Relaxed structures from a DFT study of CH2OH adsorbed on Mo(110) precovered with 5.3 Cl per nm²

They can include metastable forms and reference structures, such as a clean host or a free molecule. Learned potentials proposed many of the starting structures, and made any amorphous part.

A slab (CCl6H3Mo64O), relaxed in rev-vdW-DF2 with the first 32 atoms held:
75
Lattice="10.9074 0 0 -3.6358 10.2836 0 0 0 22.5" pbc="T T F"
Mo 0 0 6
Mo 2.727 0 6
Mo 5.454 0 6
Mo 8.181 0 6
Mo -0.909 2.571 6
Mo 1.818 2.571 6
Mo 4.545 2.571 6
Mo 7.272 2.571 6
Mo -1.818 5.142 6
Mo 0.909 5.142 6
Mo 3.636 5.142 6
Mo 6.363 5.142 6
Mo -2.727 7.713 6
Mo 0 7.713 6
Mo 2.727 7.713 6
Mo 5.454 7.713 6
Mo 0.909 1.285 8.226
Mo 3.636 1.285 8.226
Mo 6.363 1.285 8.226
Mo 9.089 1.285 8.226
Mo 0 3.856 8.226
Mo 2.727 3.856 8.226
Mo 5.454 3.856 8.226
Mo 8.181 3.856 8.226
Mo -0.909 6.427 8.226
Mo 1.818 6.427 8.226
Mo 4.545 6.427 8.226
Mo 7.272 6.427 8.226
Mo -1.818 8.998 8.226
Mo 0.909 8.998 8.226
Mo 3.636 8.998 8.226
Mo 6.363 8.998 8.226
Mo 4.535 2.586 10.443
Mo 6.37 5.133 10.418
Mo 2.743 7.709 10.436
Mo -0.001 0.003 10.482
Mo 2.739 0.001 10.454
Mo -0.901 2.558 10.458
Mo 1.809 2.58 10.485
Mo 7.292 2.562 10.476
Mo -1.813 5.133 10.472
Mo 0.908 5.146 10.475
Mo 3.621 5.148 10.491
Mo -0.005 7.713 10.477
Mo 5.45 7.713 10.476
Mo 8.165 7.717 10.455
Mo 1.826 10.282 10.473
Mo 4.534 10.282 10.455
Mo 0.943 1.256 12.583
Mo 6.337 1.321 12.575
Mo 5.47 3.821 12.641
Mo 8.111 3.907 12.575
Mo -0.949 6.433 12.566
Mo 4.612 6.39 12.564
Mo 0.958 8.961 12.561
Mo 6.34 9.033 12.568
Mo 3.63 1.281 12.692
Mo 9.104 1.291 12.728
Mo -0.031 3.833 12.702
Mo 2.772 3.811 12.658
Mo 7.305 6.425 12.669
Mo 1.824 6.473 12.696
Mo -1.814 9.023 12.74
Mo 3.645 9.001 12.694
C 3.987 3.136 14.457
Cl 7.47 0.474 14.6
Cl -0.203 2.076 14.607
Cl 0.222 5.634 14.579
Cl 7.472 8.109 14.589
Cl -0.174 9.771 14.605
Cl 3.47 7.107 14.659
H 4.954 3.604 14.801
O 2.845 3.933 14.911
H 3.921 2.164 14.977
H 3.149 4.844 15.138

A slab (CCl6H3Mo64O), relaxed in rev-vdW-DF2 with the first 32 atoms held:
75
Lattice="10.9074 0 0 -3.6358 10.2836 0 0 0 22.5" pbc="T T F"
Mo 0 0 6
Mo 2.727 0 6
Mo 5.454 0 6
Mo 8.181 0 6
Mo -0.909 2.571 6
Mo 1.818 2.571 6
Mo 4.545 2.571 6
Mo 7.272 2.571 6
Mo -1.818 5.142 6
Mo 0.909 5.142 6
Mo 3.636 5.142 6
Mo 6.363 5.142 6
Mo -2.727 7.713 6
Mo 0 7.713 6
Mo 2.727 7.713 6
Mo 5.454 7.713 6
Mo 0.909 1.285 8.226
Mo 3.636 1.285 8.226
Mo 6.363 1.285 8.226
Mo 9.089 1.285 8.226
Mo 0 3.856 8.226
Mo 2.727 3.856 8.226
Mo 5.454 3.856 8.226
Mo 8.181 3.856 8.226
Mo -0.909 6.427 8.226
Mo 1.818 6.427 8.226
Mo 4.545 6.427 8.226
Mo 7.272 6.427 8.226
Mo -1.818 8.998 8.226
Mo 0.909 8.998 8.226
Mo 3.636 8.998 8.226
Mo 6.363 8.998 8.226
Mo 7.258 2.585 10.443
Mo 3.623 5.146 10.417
Mo 8.179 0 10.484
Mo 10.898 0.014 10.458
Mo -0.907 2.574 10.486
Mo 1.838 2.564 10.451
Mo 4.559 2.577 10.471
Mo -1.804 5.13 10.452
Mo 0.906 5.147 10.476
Mo 6.37 5.141 10.478
Mo -2.726 7.71 10.478
Mo -0.015 7.718 10.46
Mo 2.714 7.715 10.474
Mo 5.456 7.703 10.453
Mo -0.904 10.274 10.476
Mo 1.831 10.281 10.454
Mo 9.037 1.315 12.55
Mo 5.385 3.911 12.54
Mo 3.573 1.254 12.578
Mo 0.074 3.818 12.576
Mo 1.898 6.389 12.56
Mo 7.326 6.407 12.57
Mo -1.86 9.004 12.569
Mo 3.645 8.968 12.573
Mo 0.942 1.284 12.745
Mo 6.337 1.288 12.718
Mo 2.691 3.888 12.698
Mo 8.175 3.874 12.726
Mo -0.916 6.424 12.729
Mo 4.55 6.487 12.666
Mo 0.899 8.995 12.727
Mo 6.373 9.007 12.74
Cl 10.141 0.497 14.61
C 2.615 1.789 14.551
Cl 6.498 3.1 14.606
Cl -1.093 4.603 14.603
Cl 6.078 7.161 14.598
Cl -0.71 8.206 14.61
Cl 2.527 9.806 14.616
O 2.748 3.255 14.831
H 1.667 1.501 15.044
H 3.405 1.254 15.117
H 3.643 3.428 15.19

A slab (CCl6H3Mo64O), relaxed in rev-vdW-DF2 with the first 32 atoms held:
75
Lattice="10.9074 0 0 -3.6358 10.2836 0 0 0 22.5" pbc="T T F"
Mo 0 0 6
Mo 2.727 0 6
Mo 5.454 0 6
Mo 8.181 0 6
Mo -0.909 2.571 6
Mo 1.818 2.571 6
Mo 4.545 2.571 6
Mo 7.272 2.571 6
Mo -1.818 5.142 6
Mo 0.909 5.142 6
Mo 3.636 5.142 6
Mo 6.363 5.142 6
Mo -2.727 7.713 6
Mo 0 7.713 6
Mo 2.727 7.713 6
Mo 5.454 7.713 6
Mo 0.909 1.285 8.226
Mo 3.636 1.285 8.226
Mo 6.363 1.285 8.226
Mo 9.089 1.285 8.226
Mo 0 3.856 8.226
Mo 2.727 3.856 8.226
Mo 5.454 3.856 8.226
Mo 8.181 3.856 8.226
Mo -0.909 6.427 8.226
Mo 1.818 6.427 8.226
Mo 4.545 6.427 8.226
Mo 7.272 6.427 8.226
Mo -1.818 8.998 8.226
Mo 0.909 8.998 8.226
Mo 3.636 8.998 8.226
Mo 6.363 8.998 8.226
Mo 8.16 0.001 10.449
Mo 7.275 2.545 10.448
Mo 4.543 2.583 10.446
Mo 0.913 5.149 10.438
Mo 6.38 5.134 10.442
Mo 2.726 7.705 10.449
Mo 0 0.002 10.474
Mo 2.743 0.002 10.452
Mo -0.909 2.573 10.455
Mo 1.824 2.568 10.468
Mo 3.636 5.144 10.482
Mo 9.086 5.146 10.468
Mo -0.01 7.719 10.468
Mo 5.458 7.705 10.481
Mo 8.177 7.706 10.505
Mo 1.817 10.28 10.471
Mo 0.95 1.239 12.592
Mo 6.349 1.308 12.573
Mo 0.012 3.793 12.602
Mo 2.732 3.845 12.642
Mo 5.461 3.823 12.633
Mo 8.123 3.897 12.584
Mo -0.81 6.306 12.624
Mo 4.642 6.394 12.599
Mo 1.781 6.493 12.636
Mo 0.933 8.981 12.585
Mo 6.326 9.065 12.552
Mo 3.63 1.29 12.678
Mo 9.097 1.326 12.721
Mo -1.817 9.049 12.731
Mo 3.624 9 12.676
Mo 7.238 6.458 12.767
C 3.954 3.144 14.442
Cl 7.502 0.45 14.587
Cl -0.202 2.168 14.593
Cl 8.669 5.363 14.58
Cl 3.326 7.037 14.644
Cl 7.443 8.336 14.601
Cl -0.171 9.797 14.628
H 4.912 3.618 14.799
O 2.803 3.932 14.889
H 3.888 2.17 14.958
H 3.093 4.845 15.128

A slab (CCl6H3Mo64O), relaxed in rev-vdW-DF2 with the first 32 atoms held:
75
Lattice="10.9074 0 0 -3.6358 10.2836 0 0 0 22.5" pbc="T T F"
Mo 0 0 6
Mo 2.727 0 6
Mo 5.454 0 6
Mo 8.181 0 6
Mo -0.909 2.571 6
Mo 1.818 2.571 6
Mo 4.545 2.571 6
Mo 7.272 2.571 6
Mo -1.818 5.142 6
Mo 0.909 5.142 6
Mo 3.636 5.142 6
Mo 6.363 5.142 6
Mo -2.727 7.713 6
Mo 0 7.713 6
Mo 2.727 7.713 6
Mo 5.454 7.713 6
Mo 0.909 1.285 8.226
Mo 3.636 1.285 8.226
Mo 6.363 1.285 8.226
Mo 9.089 1.285 8.226
Mo 0 3.856 8.226
Mo 2.727 3.856 8.226
Mo 5.454 3.856 8.226
Mo 8.181 3.856 8.226
Mo -0.909 6.427 8.226
Mo 1.818 6.427 8.226
Mo 4.545 6.427 8.226
Mo 7.272 6.427 8.226
Mo -1.818 8.998 8.226
Mo 0.909 8.998 8.226
Mo 3.636 8.998 8.226
Mo 6.363 8.998 8.226
Mo 8.182 0.001 10.449
Mo 7.286 2.581 10.434
Mo 9.083 5.155 10.448
Mo -3.633 10.28 10.443
Mo -0.903 2.586 10.453
Mo 1.818 2.559 10.471
Mo 4.54 2.567 10.462
Mo 0.917 5.119 10.479
Mo 3.637 5.127 10.487
Mo 6.356 5.154 10.489
Mo -2.718 7.712 10.468
Mo 0.008 7.705 10.456
Mo 2.732 7.693 10.462
Mo 5.468 7.712 10.456
Mo -0.898 10.267 10.482
Mo 1.831 10.275 10.479
Mo 9.039 1.245 12.575
Mo 0.986 1.268 12.634
Mo 3.611 1.313 12.622
Mo 6.346 1.272 12.585
Mo 8.222 3.743 12.632
Mo 5.45 3.828 12.618
Mo -0.127 3.926 12.641
Mo -0.825 6.4 12.62
Mo 1.804 6.471 12.594
Mo 3.695 8.98 12.6
Mo 6.453 8.992 12.618
Mo -1.901 9.084 12.63
Mo 2.829 3.791 12.716
Mo 7.232 6.452 12.673
Mo 0.998 8.91 12.721
Mo 4.628 6.434 12.765
Cl 4.897 0.452 14.556
Cl 1.026 2.897 14.574
Cl 2.94 5.641 14.584
Cl -0.733 8.048 14.555
Cl 5.16 9.906 14.558
Cl 6.839 3.337 14.718
O 7.333 6.345 14.841
C 5.864 6.41 14.771
H 7.565 5.431 15.131
H 5.472 5.547 15.32
H 5.572 7.343 15.268

A slab (Cl6Mo64), relaxed in rev-vdW-DF2 with the first 32 atoms held:
70
Lattice="10.9074 0 0 -3.6358 10.2836 0 0 0 22.5" pbc="T T F"
Mo 0 0 6
Mo 2.727 0 6
Mo 5.454 0 6
Mo 8.181 0 6
Mo -0.909 2.571 6
Mo 1.818 2.571 6
Mo 4.545 2.571 6
Mo 7.272 2.571 6
Mo -1.818 5.142 6
Mo 0.909 5.142 6
Mo 3.636 5.142 6
Mo 6.363 5.142 6
Mo -2.727 7.713 6
Mo 0 7.713 6
Mo 2.727 7.713 6
Mo 5.454 7.713 6
Mo 0.909 1.285 8.226
Mo 3.636 1.285 8.226
Mo 6.363 1.285 8.226
Mo 9.089 1.285 8.226
Mo 0 3.856 8.226
Mo 2.727 3.856 8.226
Mo 5.454 3.856 8.226
Mo 8.181 3.856 8.226
Mo -0.909 6.427 8.226
Mo 1.818 6.427 8.226
Mo 4.545 6.427 8.226
Mo 7.272 6.427 8.226
Mo -1.818 8.998 8.226
Mo 0.909 8.998 8.226
Mo 3.636 8.998 8.226
Mo 6.363 8.998 8.226
Mo 1.835 2.574 10.422
Mo 3.62 5.139 10.423
Mo -0.003 0.014 10.453
Mo 4.564 2.559 10.48
Mo 7.259 2.586 10.451
Mo 9.994 2.578 10.482
Mo -1.805 5.129 10.45
Mo 6.368 5.136 10.482
Mo 0.89 5.154 10.48
Mo -2.726 7.716 10.483
Mo -0.018 7.723 10.462
Mo 2.713 7.716 10.477
Mo 5.456 7.699 10.453
Mo -0.896 10.281 10.476
Mo 1.836 10.274 10.462
Mo 4.544 10.281 10.483
Mo 3.56 1.313 12.56
Mo 9.034 1.304 12.567
Mo 0.097 3.808 12.585
Mo 2.727 3.857 12.616
Mo 5.359 3.904 12.584
Mo 1.894 6.401 12.56
Mo 7.327 6.409 12.568
Mo -1.835 9.026 12.584
Mo 3.655 8.972 12.584
Mo 0.917 1.253 12.667
Mo 6.373 1.286 12.725
Mo 8.18 3.858 12.718
Mo -0.921 6.426 12.723
Mo 4.538 6.461 12.667
Mo 0.91 8.999 12.726
Mo 6.362 8.998 12.735
Cl 10.3 0.526 14.574
Cl 6.552 3.094 14.581
Cl -1.095 4.62 14.581
Cl 6.066 7.189 14.575
Cl -0.693 8.188 14.602
Cl 2.514 9.809 14.604
